Computed values

HfO2 (Pca21), Si on Hf's site next to Ta on Hf's site, charge -2, spin 1/2, about C1 symmetry, nucleus: Hf with 7 O at 2.05 to 2.30 Å, 3.47 Å from the atom with the most spin by r2SCAN on HSE06 geometries (remark: hardly checked against measurements for such a metal; the electron may be partly the host's own; the isotropic part lacks core polarization) -> ¹⁷⁷Hf Fermi contact hyperfine interaction 11.6 MHz, axial part (A∥ − A_iso)/2 of the ¹⁷⁷Hf hyperfine tensor -0.24 MHz